Calculated properties

| Compound | Space group | Case | Method | Remark | Surface formation energy [J/m²] |
|---|---|---|---|---|---|
| Ta5W4Cu intermetallic | #123 | (110) facet, slab thickness = 4.5 Å | EAM (force field) | - | 2.15 |
| SrAgBiSe3 | P21/m | (010) surface, 10.4 Å film | rev-vdW-DF2 | doubtful: it includes the strain energy of another functional's geometry | 0.59 |
| HfAg3 intermetallic | #129 | (100) facet, slab thickness = 8.0 Å | DFT-HSE06 | doubtful: it includes the strain energy of another functional's geometry | 1.32 |
| Ca2Mg4Zn intermetallic | #166 | (0001) facet, slab thickness = 7.4 Å | DFT-r2SCAN | - | 0.69 |
| titanium vanadium oxide Ti3VO8 | #71 | (010) facet, slab thickness = 9.7 Å | DFT-r2SCAN | - | 0.89 |
| In3GaP2Sb2 | R3m | (11-20) surface, 10.8 Å film | PET-MAD-S 1.6 (machine-learned potential) | - | 0.53 |
| Al2GaP2Sb | #119 | (100) facet, slab thickness = 4.0 Å | DFT (LDA) | doubtful: it includes the strain energy of another functional's geometry | 0.71 |
| CoPdNi4 intermetallic | #156 | (11-20) facet, slab thickness = 5.1 Å | AM05 | doubtful: it includes the strain energy of another functional's geometry | 2.74 |
| TaO2 | P21/c | (010) surface, 7.2 Å film | MACE-MPA-0 (machine-learned potential) | - | 1.04 |
| aluminum silicide Al8Si | #139 | (101) facet, slab thickness = 3.6 Å | r2SCAN+rVV10 | - | 1.27 |
| YbPdZn | Pnma | (001) surface, 11.7 Å film | DFT-r2SCAN | - | 1.22 |
| yttrium scandium indium nitride YSc2InN4 | #74 | (110) facet, slab thickness = 4.6 Å | DFT-PBEsol | - | 1.05 |